First-principles data

We ran r²SCAN+rVV10 on tetragonal-phase (P4mm) BaTiO₃(001) with SrO-terminated SrRuO₃(001) top and bottom contacts shorted together (17 cation planes thick, ending in TiO2, cubic perovskite SrRuO3 strained to fit the film, abrupt single-domain model, with Al in place of all the outermost cations at its top interface, polarized toward the top interface, planes counted from the interface that the polarization points away from) (remark: not checked against measurements) and found that its density of states at the Fermi level in cation plane 7 is 8e-07 per eV per cation, its density of states at the Fermi level in cation plane 8 is 1.8e-08 per eV per cation, its density of states at the Fermi level in cation plane 9 is 8.3e-07 per eV per cation, its density of states at the Fermi level in cation plane 10 is 4.4e-08 per eV per cation, its density of states at the Fermi level in cation plane 11 is 9e-06 per eV per cation and its density of states at the Fermi level in cation plane 12 is 1.3e-06 per eV per cation.
We ran a collision-limit estimate on PBE0-D3(BJ) on the gas-phase reaction Ga(SH)3 → Ga(SH)2 + SH (remark: not checked against measurements) and found that its log10 of an upper bound on the high-pressure rate constant in s⁻¹ (200 °C) is -18.7, its log10 of an upper bound on the high-pressure rate constant in s⁻¹ (300 °C) is -12.3 and its log10 of an upper bound on the high-pressure rate constant in s⁻¹ (400 °C) is -7.8.
When the isolated neutral Mg–Hf diatomic system (lowest electronic state found, spin-unrestricted) is calculated with scalar-relativistic ωB97M-V (remark: unlike r2SCAN's), the net number of unpaired spins (0.3 Å apart) is 0.00, the net number of unpaired spins (1.4 Å apart) is 0.00, the net number of unpaired spins (1.8 Å apart) is 2, the net number of unpaired spins (2 Å apart) is 2 and the net number of unpaired spins (2.2 Å apart) is 2.
When zincblende GaN with 16.7% In cation substitution (stress-free, one quasi-random Ga40In8N48 cell) is calculated with r²SCAN+rVV10, the mean Bader charge of Ga is 1.65 e, the mean Bader charge of In is 1.55 e and the mean Bader charge of N is -1.63 e.
When the reaction Mo(MeCp)(CO)2(NO) → Mo(MeCp)(CO)(NO)* + CO (Mo(MeCp)(CO)2(NO) = dicarbonyl(methylcyclopentadienyl)(nitrosyl)molybdenum) on amorphous Si₃N₄, surface groups: 4.3 NH₂/nm² + 4.3 NH/nm² (1.16 nm² cell, gas at 10 Pa) is calculated with transition-state theory on HSE06-D3(BJ)//r²SCAN+rVV10 (remark: not checked against measurements; its edge-sharing tetrahedra may be unusually reactive; one patch of a glass that a learned potential made; the slab has a lower form), the Arrhenius activation energy of desorption of the gaseous product (250 °C) is 0.11 eV and the log10 of the rate constant of desorption of the gaseous product in s⁻¹ (250 °C) is 12.8.
When a germanium–vacancy defect pair (Ge_Al–V_O) in sapphire (alumina) (charge 0, spin 1/2, about C1 symmetry, nucleus: O with 4 Al at 1.85 to 1.97 Å, 3.91 Å from the atom with the most spin) is calculated with PBEsol on HSE06 geometries, the isotropic ¹⁷O hyperfine coupling a is -49.9 MHz, the axial ¹⁷O hyperfine coupling b (A∥ = a + 2b) is -5.06 MHz, the quadrupole coupling eQVzz/h of ¹⁷O is 2.46 MHz and the net spin on the atom (in its Voronoi cell) is 0.039 electrons.
When Ga on Al's site in CuAl2 (space group I4/mcm) is calculated with r2SCAN (remark: not checked against measurements), the formation energy relative to that of Ga's most stable site (extreme Cu-rich limit, where a native defect costs no energy) is 0.00 eV, the formation energy relative to that of Ga's most stable site (extreme Al-rich limit, where a native defect costs no energy) is 0.26 eV and the formation energy relative to that of Ga's most stable site (chemical potentials midway between their two extremes) is 0.00 eV.
We ran LAK + Boltzmann transport with a constant mean free path on CsCl-type OsAl (r2SCAN structure) (remark: the same calculation in r2SCAN missed its lab check) and found that its ordinary weak-field Hall coefficient at 295 K (negative if electron-like) is 1.34 ×10⁻¹⁰ m³/C.
We ran LAK on r²SCAN geometries on an O atom (bonded to 3 In and 1 Ga; 3.94 Å from the defect) at interstitial H (charge -1; as a hydroxyl; nearest metals In at 2.3 Å, Zn at 2.4 Å, In at 2.5 Å, Zn at 2.5 Å and In at 2.7 Å) in amorphous oxide with a metal composition of In:Ga:Zn = 4:1:1 (remark: such values missed their lab check; a learned potential made the glass; it may ionize in a larger cell; metals trap two of the electrons, and in HSE06 such forms are almost never as stable as charge +1; the sign means little, as η is near 1) and found that its quadrupole coupling C_Q of ¹⁷O is -1.93 MHz.
We ran PBEsol at r²SCAN's lattice on a silicon–copper defect pair (Si_Hf–Cuᵢ) in monoclinic hafnium oxide (charge +3, C1 symmetry, local vibrational mode: the only one, mainly a stretch of O-Si) (remark: its lab check passed, but had no case like this; may lie within the host's longitudinal optical band) and found that its harmonic wavenumber is 830 cm-1.
We ran r2SCAN on polar orthorhombic (Pca21) HfO2 with N on 3.12% of the anion sites and compensating vacancies on 1.56% of the O sites ((111) film at -2% biaxial strain, Hf32O61N2 cell, single domain, axis 1 the long one and 3 along the polarization as counted from fluorite) (remark: not checked against measurements) and found that its piezoelectric constant d33,f of a clamped film (along its normal) is -2.41 pm/V.
We ran r²SCAN+rVV10 on the etch step (*Si)Ge(OH)3 + HCl(g) → *SiH + GeCl(OH)3(g) (HCl breaking the last Ge-Si back bond) on Si(111), with one H on each top Si atom (1.15 nm² cell) (remark: its k-points omit Γ, so the gap may be too wide) and found that its calculated gap of the thin slab with its surface states (before the step) is 1.43 eV, its calculated gap of the thin slab with its surface states (at the transition state) is 1.43 eV and its calculated gap of the thin slab with its surface states (after the step, with any gaseous product gone) is 1.43 eV.
We ran DD-r²SCAN on a carbon–oxygen defect pair (C_As–O_As) in aluminum arsenide (in its lowest form at each charge) (remark: not checked against measurements) and found that its lowest principal value of the elastic dipole (positive if it expands the crystal) (charge 0) is -28.3 eV, its middle principal value of the elastic dipole (positive if it expands the crystal) (charge 0) is -28.2 eV and its highest principal value of the elastic dipole (positive if it expands the crystal) (charge 0) is -13.0 eV.
When a Zn atom (neighbours O at 1.97, 2.00 and 2.04 Å; H at 1.63 Å; nearest metal Zn at 2.67 Å; 1.63 Å from the defect) at an O vacancy holding two H (charge +2; as one H on metal and a hydroxyl; the missing O was bonded to 2 In and 2 Zn; nearest metals Zn at 1.9 Å, Zn at 2.0 Å, In at 2.3 Å, In at 2.7 Å and Ga at 3.5 Å) in reduced-density amorphous InGaZnO₄ (ρ = 5.24 g cm⁻³) is calculated with r²SCAN ΔSCF (remark: not checked against measurements; a learned potential made the glass; without the cell's charged background, about 0.2 eV higher per unit of positive charge), the core-level Zn 2p binding-energy shift (relative to its element's mean in the defect-free film) is 0.63 eV.
We ran LDA on indium-doped wurtzite AlN (33.3% of cation sites) ((0001) film at +2% biaxial strain, one quasi-random Al32In16N48 cell) (remark: not checked against measurements) and found that its lattice constant a is 3.284 Å and its lattice constant c is 5.126 Å.
We ran RPA+rSE@PBEsol//r²SCAN+rVV10 on NH₃ on alpha-cristobalite SiO₂(101) bearing 4.9 surface Cl per nm² (coverage 0.61 per nm², intact) (remark: not checked against measurements) and found that its adsorption energy (negative if bound) is -0.26 eV.
We ran r2SCAN on gold at the gallium position in gallium nitride (remark: this charge state isn't settled) and found that its distance from the Au atom to its nearest neighbour, N (charge 0) is 2.12 Å and its displacement of the Au atom from the lattice site (charge 0) is 0.22 Å.
We ran PBEsol on wurtzite AlN alloyed with Ca and Zr at 16.7% and 16.7% of the cation sites, respectively ((0001) film at -3% biaxial strain, one quasi-random Al32Ca8Zr8N48 cell, single domain) (remark: not checked against measurements) and found that its piezoelectric constant e33 is 1.15 C/m², its piezoelectric constant e31 is -0.90 C/m², its piezoelectric constant e15 is -0.62 C/m² and its piezoelectric constant e31,f of a clamped film is -1.42 C/m².
We ran r²SCAN+rVV10 on polar orthorhombic (Pca21) HfO2 with Sr on 6.25% of the cation sites and compensating vacancies on 3.12% of the O sites, with the dopants filling adjacent cation planes in turn, normal to the polar phase's b axis (stress-free, Hf30Sr2O62 cell, uniform polarization reversal through the tetragonal structure) (remark: this method missed its lab check; the tetragonal structure is no minimum here, so the path may pass by others; real films switch at far lower fields) and found that its intrinsic coercive field from the path's steepest slope (forward) is 18.4 MV/cm and its intrinsic coercive field from the path's steepest slope (backward) is 10.9 MV/cm.
When the aqueous reaction Si(CH3)(OSiH3)3 + H2O → Si(OH)(CH3)(OSiH3)2 + SiH3(OH) (undissociated molecules at 1 mol/L in pure water, no explicit solvent) is calculated with PBE0-D3(BJ)/SMD//B3LYP-D4 (remark: checked against only a few measurements), the Gibbs energy of reaction at 25 °C is 6.6 kJ/mol.
We ran r2SCAN on selenium at the oxygen position in monoclinic zirconia (charge 0, on the O site with 3 Zr at 2.05 to 2.16 Å) (remark: such values missed their lab check, which had only other elements) and found that its initial-state Zr 3d binding-energy shift from the perfect crystal (one atom 2.5 Å from the defect's centre, the lower in value of 2 sorts there) is -0.21 eV, its initial-state Zr 3d binding-energy shift from the perfect crystal (one atom 2.5 Å from the defect's centre, the higher in value of 2 sorts there) is -0.15 eV, its initial-state Zr 3d binding-energy shift from the perfect crystal (one atom 2.7 Å from the defect's centre) is 0.09 eV, its initial-state Zr 3d binding-energy shift from the perfect crystal (one atom 2.9 Å from the defect's centre) is 0.05 eV, its initial-state Zr 3d binding-energy shift from the perfect crystal (one atom 3.2 Å from the defect's centre) is 0.10 eV and its initial-state Zr 3d binding-energy shift from the perfect crystal (one atom 3.4 Å from the defect's centre) is 0.19 eV.
When the reaction O(surface) + Br2(g) → 2 Br(surface) + 1/2 O2(g) on initially bare C-type (bixbyite) In₂O₃(111) after 2-for-1 substitution of Br for O at 5.1 O sites per square nanometer (1.78 nm² cell) is calculated with r²SCAN+rVV10 (remark: not checked against measurements; a rebuilt layer, which a real surface needn't reach), the mean reaction energy (from zero up to this coverage) is -0.66 eV.
We ran r²SCAN-D4//ωB97X-D3(BJ) on the gas-phase dissociative electron attachment e⁻ + Mo(tBu)F5 → MoF5⁻ + tBu (remark: not checked against measurements) and found that its thermochemical threshold energy at 0 K is -1.79 eV.
We ran ωB97M-V/SMD//B3LYP-D4 on the first transition state in the aqueous cleavage of the Ge-N bond of Ge(OH)3-NHGeH3 (a cluster model of germanium oxynitride) by H3PO4 (3 further explicit waters, etchant at 1 mol/L, associative path; at this point: Ge-O forms) and found that its Ge-N Wiberg bond order (bond to the leaving group) is 0.63, its intrinsic atomic orbital charge on the central Ge is 1.73 e, its intrinsic atomic orbital charge on the leaving N is -0.85 e and its Ge-O Wiberg bond order (forming bond) is 0.06.